| formula | space group | functional | result |
|---|---|---|---|
| SrZr₃N₄ | R-3m, No. 166 | r2SCAN | number of electrons in occupied 4d states per Zr atom 2.3; Zr 4d-band center vs. E_F (occupied states) -4.27 eV; number of electrons in occupied 2p states per N atom 4.3; N 2p-band center vs. E_F (occupied states) -4.41 eV |
| Y₃Mg₃RhPtCu | P-6, No. 174 | r2SCAN | number of electrons in occupied 4d states per Y atom 2.2; Y 4d-band center vs. E_F (occupied states) -2.17 eV; number of electrons in occupied 4d states per Rh atom 8.6; Rh 4d-band center vs. E_F (occupied states) -2.36 eV; number of electrons in occupied 5d states per Pt atom 9.1; Pt 5d-band center vs. E_F (occupied states) -3.53 eV |
| orthorhombic perovskite BaHfS₃ | - | r2SCAN | number of electrons in occupied 5p states per Ba atom 6.0; occupied Ba 5p band center relative to the valence band maximum -12.33 eV; number of electrons in occupied 5d states per Hf atom 2.6; number of electrons in occupied 3p states per S atom 4.9; occupied S 3p band center relative to the valence band maximum -2.24 eV |
| TaNbW₂S₈ | Pmm2, No. 25 | r²SCAN+rVV10 | number of electrons in occupied 5d states per Ta atom 3.9; number of electrons in occupied 4d states per Nb atom 4.1; number of electrons in occupied 5d states per W atom 4.8; number of electrons in occupied 3p states per S atom 4.3; S 3p-band center vs. E_F (occupied states) -3.29 eV |